Simulation summary

Within PET-OMat-S (machine-learned potential), V3Co (Pm-3n) (+3% uniaxial strain along [110]) is found to have a strain-induced change in total energy of 7.748 meV atom⁻¹ and a uniaxial stress σ (positive in tension) of 6.755 GPa.
Within SevenNet-0 (machine-learned potential), LaGaB₂O₆ (R3̄) is found to have an incompressibility of 137 GPa.
Within rVV10, C6H6O7 (P212121) is found to have a calculated E_g (direct) of 4.328 eV.
Within r2SCAN+D3(BJ), C₃₆H₂₂Br₃N₁₀ (P1̄) (at 0.5 GPa) is found to have a lowest ω_opt(Γ) (< 0 if imaginary) of -190.4 cm^-1.
Within DFT-HSE06, Pt₂AgAuGa₄ (Pm) is found to have an enthalpy of formation of -0.48 eV per atom.
Gd₂O₃ (P6₃/mmc) was studied in PBEsol+SOC, where its net magnetization equals 2.78 μ_B/atom.
Within mBEEF, Ta₃Nb (Cmcm) (remark: doubtful: it includes the strain energy of another functional's geometry) is found to have an enthalpy of formation of 0.01 eV per atom.
TbRu₂GeC (Cmcm) was studied in PET-OMat-S (machine-learned potential), where its incompressibility equals 167 GPa.
Pb₅CdSe₃Te₃ (P3m1) (-1.5% biaxial strain in the (11-20) plane) was studied in DFT-PBEsol, where its electron effective mass equals 0.16 m_0.
Li₃AgAl₄O₈ (R3̄m) was studied in DD-RSH-CAM, where its calculated VBM–CBM gap equals 6.96 eV.
Within DFT-PBEsol, InAlTe₂ (I4̄2d) is found to have a lowest ω_opt(Γ) (< 0 if imaginary) of 26.98 cm^-1, an ε_∞ (isotropic average) of 13.42 and a mean long-wavelength refractive index of 3.664.
SrMg₂As₂O₈ (R3̄) was studied in DFT-PBEsol, where its enthalpy of formation equals -2.12 eV per atom.
Within DSH, Ga₂SeS (Cm) (-2% uniaxial strain along [100]) (remark: doubtful: the step to a band edge, which was taken from another method's bands, may not hold here) is found to have a calculated E_g (direct) of 3.018 eV.
Within DFT-r2SCAN, TiNbSb (P4/nmm) is found to have an incompressibility of 144 GPa.
Within HSE12s, SrAgAl (P6̄2m) is found to have a calculated VBM–CBM gap of 0.00 eV.
Within DFT-HSE06, Mg₆SnSiNF (F4̄3m) (-2.4% uniaxial strain along [111]) is found to have a cell volume per atom of 16.2 Å³ per atom.
Zr₂FeSi₂ (C2/m) was studied in AM05, where its density of states N(E) averaged over approximately E_F ± 0.2 eV equals 0.566 states/eV per atom.
CsGaSe₂ (C2/c) was studied in DFT-r2SCAN, where its calculated E_g (direct) equals 3.060 eV.
Within DFT-r2SCAN, Ag₃Al₅ (Cm) (-2% biaxial strain in the (001) plane) is found to have a density of states N(E) averaged over approximately E_F ± 0.2 eV of 0.232 states/eV per atom, a strain-induced change in total energy of 7.596 meV atom⁻¹ and an average in-plane normal stress (+ tensile, − compressive) of -4.014 GPa.
Within rev-vdW-DF2, Hf2SSe3 (P3m1) is found to have a directional harmonic mean hole mass ⟨1/m_h*⟩⁻¹ of 0.250 m_0, a Voigt–Reuss–Hill shear modulus of 25.43 GPa, a modulus of elasticity (Hill average) of 61.68 GPa, an elastic modulus C11 of 125.2 GPa and an elastic modulus C12 of 24.81 GPa.
Within DFT-HSE06, Sr₂OTe (P4/nmm) (at 2 GPa) is found to have a lattice parameter along the a axis of 4.728 angstrom, a lattice parameter c of 9.381 angstrom, a crystal density of 5.049 g/cc, an average nearest-neighbor distance of 2.631 angstrom, a shortest Sr nearest-neighbour distance of 2.342 angstrom and a maximum first-shell bond length around strontium of 2.490 angstrom.
BaAuP (P6̄m2) (+1% uniaxial strain along [0001]) was studied in DFT-PBEsol, where its calculated VBM–CBM gap equals 0.00 eV.
Within AFQMC, CFN (I4mm) is found to have a cohesive energy of 4.486 eV per atom.
Within PET-OMAD-S (machine-learned potential), AgSn₂InTe₄ (P2/m) is found to have a Voigt–Reuss–Hill shear modulus of 19.19 GPa, a modulus of elasticity (Hill average) of 51.09 GPa, a VRH Poisson's ratio of 0.331, a polycrystalline longitudinal sound velocity of 3.267 km/s, a S-wave velocity of the polycrystalline material of 1.641 km/s and a θ_D from elastic constants of 179.8 K.
LiNaTa₂O₆ (Amm2) was studied in SevenNet-0 (machine-learned potential), where its cell volume per atom equals 12.6 Å³ per atom.
Within LC-ωPBE, HgZn2Cd2STe4 (P1) (P1 order with 50% unlike pairs) (remark: doubtful: it includes the strain energy of another functional's geometry) is found to have an energy per atom referenced to the C2 atomic arrangement of 12.52 meV atom⁻¹.
W₆Ru₇ (R3̄m) was studied in DFT-HSE06 (remark: doubtful: it includes the strain energy of another functional's geometry), where its enthalpy of formation equals 0.20 eV per atom.
Pd₆Cu₂B (Fm3̄m) was studied in MACE-MPA-0 (machine-learned potential), where its enthalpy of formation equals -0.17 eV per atom.
InAsO₄ (P2₁/c) was studied in DFT-r2SCAN, where its θ_D from elastic constants equals 603.5 K.
MgZnGa2Al2O8 (Imm2) (-1.5% biaxial strain in the (001) plane) was studied in SevenNet-l3i5 (machine-learned potential), where its cell volume per atom equals 10.1 Å³ per atom.
Within r2SCAN+rVV10, Hf₂S₂SeTe (Pm) is found to have a cell volume per atom of 25.4 Å³ per atom.
Within DFT-HSE06, SnGeSeTe (R3m) (remark: doubtful: it includes the strain energy of another functional's geometry) is found to have an enthalpy of formation of -0.20 eV per atom.